DFT (PBEsol) gives monoclinic cadmium metavanadate (space group C2/m) (on the lattice of ZnV2O6) (remark: doubtful) a static dielectric constant κ of 14.3. HSE06 hybrid DFT predicts that orthorhombic Ti2PbSrO6 (space group Pmm2) (on the lattice of CaPbTi2O6) has a calculated band gap of 3.85 eV. When Pb0.5Sr0.5TiO3 (alloy) is measured, the optical gap is 3.55 eV (film).